When an ordered monolayer of the carboxylic acid C7H6O2 (R-COOH → RCOO* + ½ H2, R = phenyl) on bare W(110) surface (3.54 molecules/nm², 1 per cell) is calculated with r2SCAN+rVV10 on rev-vdW-DF2 geometries (remark: not checked against measurements), the work function Φ of the uncoated substrate is 5.02 eV.
When the etch step (*Ge)(*Si)Si(OH)2 + H2O(g) → (*Si)Si(OH)3 + *GeH (H2O breaking the Si-Ge back bond; once the site has reacted with 1 H2O) on hydrogen-passivated Si0.5Ge0.5(100)-2×1 surface with a single H bonded to every dimer atom (at the Si that starts bonded to O at 1.64, O at 1.65, Si at 2.36 and Ge at 2.40 Å, whose 2.40 Å bond breaks, 1.22 nm² cell) is calculated with HSE06-D3(BJ)//r2SCAN+rVV10 (remark: its k-points omit Γ, so the gap may be too wide; one random arrangement of the alloy), the calculated pre-reaction bandgap of the thin slab with surface states is 2.10 eV, the slab HOMO energy vs. vacuum before the reaction step is -5.20 eV, the lowest unoccupied level of the slab relative to the vacuum level before reaction is -3.09 eV, the calculated gap between the highest occupied and lowest unoccupied levels of the thin slab at the TS, including surface states is 1.80 eV and the calculated band gap of the thin slab with adsorbed products, including surface states is 2.19 eV.
When an interstitial In solute atom in amorphous Si:H with c_H = 10 at.% (in the +2 charge state, mean over the most stable site of each cell) is calculated with r2SCAN (remark: this method missed its lab check; a learned potential made the glass; charge or spin leaves the guest in some cells), the nearest-neighbour distance from In is 2.79 Å.
We ran LAK on LaPt2Ge2 (P21/c) (r2SCAN structure, axes b < c < a) and found that its ⟨v_F⟩ is 5.26 ×10⁵ m/s.
When the reaction Si-H + HF → Si-F + H2 of one molecule with one Si-H bond in amorphous silicon nitride with excess silicon and 13 at.% incorporated H (SiN:H, simulated as Si52N56H16) (single site chosen for low product energy, bond length: 1.49 Å, attacked Si coordination: 1 H + 3 N, leaving H coordination: 1 Si) is calculated with rev-vdW-DF2 on r2SCAN+rVV10 geometries (remark: the same calculation in r2SCAN+rVV10 missed its lab check on reaction energies; the glass is a bond-switching model), the energy of reaction (referenced to the free gas and pristine glass, with the byproduct desorbed to the gas phase, negative when favorable) is -1.49 eV.
When Ce-doped tetragonal Hf0.5Zr0.5O2 (P42/nmc) with 12.5% of the cation sites substituted (epitaxial constraint: polar phase (111), biaxial strain 0%, orientation of lowest energy for this phase, 1 SQS, Hf14Zr14Ce4O64) is calculated with r2SCAN+rVV10 (remark: the tetragonal cell is distorted, and is tetragonal only on average), the ECN(O) is 3.3 and the mean bond length at O sites is 2.161 Å.
When the As(Si)–B(Si) center in low quartz (silicon(IV) oxide) (charge 0, C1 symmetry, atom: the defect's B, with 4 O as neighbours) is calculated with r2SCAN (remark: the structure may be metastable in r2SCAN), the highest local vibrational mode (LVM) frequency with only this atom allowed to move is 987 1/cm, the ν̃_E (intermediate-stiffness axis, all other atoms fixed) is 953 1/cm and the single-atom vibrational frequency in the softest direction with all other atoms frozen is 491 1/cm.
When vanadium replacing Zr in polar orthorhombic zirconium(IV) oxide is calculated with HSE06, the shortest V–O bond length, q = +1 is 1.66 Å, the off-center displacement of V (charge state +1) is 0.23 Å, the shortest V–O bond length, q = 0 is 1.71 Å, the off-center displacement of V (charge state 0) is 0.27 Å, the shortest V–O bond length, q = -1 is 2.03 Å and the off-center displacement of V (charge state -1) is 0.11 Å.
We ran HSE06 ΔSCF on r2SCAN+rVV10 geometries on a surface N atom (bonded to H and Si, and to Si of the adsorbate; donating an H bond to N; level with the adsorbate-free surface's top heavy atom) beside the adsorbed product of the step N-H* + Si(OEt)4 → N-Si(OEt)3* + EtOH on β-Si3N4(0001) with 6.0 NH2 and 6.0 NH per nm² (coverage 0.67 per nm²) (remark: its lab check passed, but had no case like this; the product may have lower forms) and found that its N 1s BE (vs. E_vac of the adsorbate-free surface, one-point calibration to experiment) is 401.47 eV and its N 1s chemical shift referenced to the substrate's own N 1s line is 1.03 eV.
We ran ωB97M-V//ωB97X-D3(BJ) on gaseous SiCl2(NiPr2) (name: dichloro(diisopropylamido)silicon) (remark: not checked against measurements) and found that its first vertical ionization energy is 7.45 eV, its adiabatic ionisation potential (AIP) is 6.29 eV, its vertical EA is 1.18 eV, its adiabatic electron affinity E_ea is 2.43 eV and its VDE (anion) is 3.24 eV.
We ran r2SCAN+rVV10 on a vacuum-separated HfO2 (001) slab containing 6 cation layers and constructed from the monoclinic structure (space group P21/c) (26 Å² surface cell, 1 × (one O swapped for 2 Cl) on each of the top and bottom faces) (remark: not checked against measurements; the k-mesh can miss a band edge) and found that its mean IE of the two faces is 8.40 eV, its electron affinity averaged over both surfaces is 3.84 eV and its calculated band-gap energy (counting any surface states) is 4.56 eV.
We ran RPBE//rev-vdW-DF2 on the elementary step Co(acac)2* + H* → Co(acac)* + acacH* over Co(0001) (Hacac: acetylacetone (enol), acac: acetylacetonate) (remark: this method puts whole depositions too far uphill) and found that its reaction energy for separately adsorbed reactants and products is 0.60 eV.
We ran r2SCAN on Al on Ga's site with added H near the interface of amorphous SiO2 on amorphous InGaZnO4 (model 2) (6.4 Å into the amorphous InGaZnO4 from interface 1) (remark: one site in one model; this method missed its lab check) and found that its O–H bond length in charge state +1 is 1.008 Å, its harmonic O-H stretching-mode wavenumber (q = +1) is 2876 1/cm and its harmonic O–D stretching frequency, charge state +1 is 2094 1/cm.
We ran HSE06 ΔSCF on r2SCAN+rVV10 geometries on a surface Ga atom (bonded to 3 N and 2 F; 1.8 Å below the surface's top heavy atom; one of 3 alike) of GaN(0001), with three F for every four top Ga atoms (remark: its lab check passed, but had no case like this; the slab has an unscreened polarization field; the slab's own field lowers the top's lines by roughly 0.2 eV against the substrate's) and found that its Ga 2p3/2 chemical shift referenced to the substrate's own Ga 2p3/2 line is 0.78 eV.
When the F(O)–V(O) center in rutile germanium(IV) oxide (global-minimum configuration found for each charge state) is calculated with r2SCAN (remark: the pair may not be bound; not checked against measurements), the Ω_rel for q = +3 with E_F at the valence-band maximum is 6.1 Å3, the Ω_rel for q = +3 with E_F at the conduction-band minimum is 30.8 Å3, the change in formation energy per unit tensile biaxial strain in the (001) plane for charge state +3 with the Fermi level at the valence band maximum is -111 meV/%, the rate of change of the formation energy with uniaxial-stress tensile strain along [100], q = +3, Fermi energy at the valence band edge, lowest value over orientations is -33 meV/% and the upper limit over orientations of the formation energy vs. tensile strain slope, uniaxial stress along [100], charge +3, Fermi energy at the valence band edge is -26 meV/%.
When an O atom (bonded to 3 In; 1.87 Å from the defect) at interstitial H (charge -1; as a hydroxyl; nearest metals Zn at 2.5 Å, Zn at 2.6 Å, In at 2.6 Å, In at 2.6 Å and In at 2.8 Å) in amorphous oxide of In and Zn in the atomic ratio 2:1 is calculated with r2SCAN (remark: such values missed their lab check; a learned potential made the glass; it may ionize in a larger cell; metals trap two of the electrons, and in HSE06 such forms are almost never as stable as charge +1; includes a lasting rearrangement of the glass), the electric quadrupole coupling constant C_Q of the O-17 nucleus is 3.86 MHz and the quadrupole asymmetry parameter η is 0.60.